Calculated properties

Q: What does DFT (r2SCAN) give for KFe₂Se₃ (Cmcm)?
A: The hole effective mass along c is 0.90 m_e, the hole mass along the a-axis is 1.6 m_e and the effective hole mass parallel to b is 2.5 m_e.

Q: What does r2SCAN+rVV10 give for C₁₄H₁₂CoN₄ (C2/c)?
A: The hole effective mass at 3° from the a axis is 0.87 m_e, the mh at 3° to the (001) plane normal is 6.3 m_e and the effective hole mass parallel to b is 7.7 m_e.

Q: What does r2SCAN+rVV10 give for LaCm₃O₄Br₄ (Amm2)?
A: The hole mass along the a-axis is 4.8 m_e and the effective hole mass parallel to b is 15 m_e.

Q: What does r2SCAN+rVV10 give for Tl₂(OH)Br (P2₁/m)?
A: The mh at 4° to the (001) plane normal is 0.57 m_e, the hole effective mass at 4° from the a axis is 0.74 m_e and the effective hole mass parallel to b is 1.1 m_e.

Task: estimate the r2SCAN+rVV10 result for RbCrP2Se4S3 (C2).
Answer: hole eff. mass (17° from c) 3.6 m_e, hole eff. mass (17° from bc-plane normal) 6.8 m_e and effective hole mass parallel to b 12 m_e

Q: What does r2SCAN+rVV10 give for Na₂ErYTe₄ (P2/m)?
A: The hole mass along the a-axis is 0.38 m_e, the effective hole mass parallel to b is 0.38 m_e and the out-of-plane hole effective mass (⊥ ab) is 2.4 m_e.

Q: What does r2SCAN+rVV10 give for HgCdI₄ (P4̄m2)?
A: The valence-band hole effective mass within the ab plane is 1.1 m_e and the hole effective mass along c is 1.9 m_e.

Task: estimate the r2SCAN+rVV10 result for Cu₂MoO₄(SeO₃) (P2₁/c).
Answer: mh at 13° to the (001) plane normal 5.1 m_e and hole effective mass at 13° from the a axis 8.9 m_e

Q: What does DFT (r2SCAN) give for Mn₃Rh₂Se₈ (C2/m)?
A: The mh at 9° to the (001) plane normal is 0.64 m_e, the hole effective mass at 9° from the a axis is 1.4 m_e and the effective hole mass parallel to b is 1.7 m_e.

Q: What does r2SCAN+U give for MgTiF₅ (C2/c)?
A: The hole effective mass along c is 30 m_e.

Q: What does r2SCAN+U give for LaTiO₃ (R3̄c)?
A: The valence-band hole effective mass within the ab plane is 15 m_e and the hole effective mass along c is 2.6 m_e.

Task: estimate the r2SCAN+rVV10 result for AgAuBr2 (C2/m).
Answer: effective hole mass parallel to b 0.45 m_e, hole effective mass at 6° from the a axis 1.1 m_e and mh at 6° to the (001) plane normal 2.7 m_e

Task: estimate the DFT (r2SCAN) result for Ca₃Ti₂O₇ (Pbcn).
Answer: effective hole mass parallel to b 4.6 m_e and hole effective mass along c 4.9 m_e

Task: estimate the r2SCAN+rVV10 result for C₁₂H₁₈Br₂N₂O₂ (P1̄).
Answer: hole effective mass at 20° from the a axis 6.3 m_e and hole mass mh at 12 degrees from [110] 30 m_e

Q: What does r2SCAN+rVV10 give for BaCa2MgCl8 (P2/m)?
A: The hole mass mh at 18 degrees from [101] is 2.8 m_e, the hole mass mh at 20 degrees from [101̄] is 13 m_e and the effective hole mass parallel to b is 18 m_e.

Q: What does r2SCAN+rVV10 give for C₁₄H₁₂ClNO₂S (P1̄)?
A: The hole eff. mass (10° from bc-plane normal) is 6.0 m_e, the hole mass mh at 13 degrees from [011̄] is 11 m_e and the hole effective mass at 19° from the b axis is 25 m_e.